Calculated properties

Compound  Case  Theory  Remark  Result
otherwise H-covered 4H-SiC(000-1) with bilayer steps  band of the Si-H stretch of SiH3 bonded to Si (the lower in wavenumber of 2 such; one mode per cell) at the reacting site after the step SiH4(g) → SiH3* + H* (at an atom of a step's edge and the lower terrace's nearest (bare Si and bare C); with very narrow terraces), 2.6 nm² cell  GGA-PBEsol  the product may have lower forms  harmonic wavenumber 2091 cm-1
P21/c-phase Hf₀.₅Zr₀.₅O₂ doped with tin (6.25% of cations) and containing uncompensated oxygen vacancies (1.56% of oxygen sites)  stress-free, one quasi-random Hf15Zr15Sn2O63 cell  r²SCAN  not checked against measurements  energy relative to the polar Pca21 phase -40.2 meV per formula unit
monoclinic HfO2(001) between Ti3AlC(001) electrodes  model's only Ti atom bonded to two Al, two O and one C in the electrode in a stack  PBEsol on r2SCAN geometries  atoms' shifts narrowly missed their lab check; one small model of the interface; the stack's own moments are left out  initial-state Ti 2p binding-energy shift (relative to the mean line inside the electrode) 0.80 eV
a-Al₂O₃/a-SiO₂ stack  O atom (bonded to 3 Al at 1.72 to 1.96 Å; 3.1 Å from the defect's centre; 5.2 Å into the amorphous Al2O3 from the interface) at an O vacancy (charge -2; 4.4 Å into the amorphous Al2O3 from the interface) in a stack  HSE06 ΔSCF  atoms' shifts narrowly missed their lab check; one small model of the interface; includes a wider rearrangement of the stack  core-level O 1s binding-energy shift (relative to the mean line inside the amorphous Al2O3 without the defect) -1.10 eV